[RPBE at r²SCAN's lattice] sphalerite (zinc sulphide), S-on-Zn antisite defect (SZn), charge 0, C3v symmetry (remark: the structure may be metastable in r2SCAN; the structure changed as it relaxed; may depend on the cell's size and k-points): mean separation of the defect's sulfur atom from 3 neighbouring sulfur atoms = 2.334 angstrom